With HSE, we obtain for Bi replacing Ge or Si at the interface between Ge and the Si(110) substrate (1.59 × 10¹⁴ atoms per square centimeter) a segregation energy relative to bulk silicon of -0.02 eV, a segregation energy relative to bulk germanium of 0.03 eV and a partitioning energy (bulk Ge minus bulk Si) of -0.05 eV.
With HSE, we obtain for TiSi(010)/Si(110) interface with Te substituted for Si (1.59 × 10¹⁴ atoms per square centimeter) (remark: the contact is strongly strained; an idealized interface; the same calculation in r2SCAN failed its lab check) a segregation energy relative to bulk silicon of -2.83 eV, a segregation energy E$_{seg}$ from the TiSi interior of -3.06 eV and a site energy inside TiSi with respect to that inside Si of 0.23 eV.
Calculations on Ti$_5$Si$_3$(0001)/Si(111) interface with Te substituted for Si (1.95 × 10¹⁴ atoms per square centimeter) with r²SCAN (remark: another sort of site lies lower; the contact is strongly strained; the reference site may not be converged; a lone dopant may differ; an idealized interface; this method failed its lab check) yield a segregation energy relative to bulk silicon of -2.16 eV, a segregation energy E$_{seg}$ from the Ti$_5$Si$_3$ interior of -0.70 eV and a site energy inside Ti$_5$Si$_3$ with respect to that inside Si of -1.47 eV.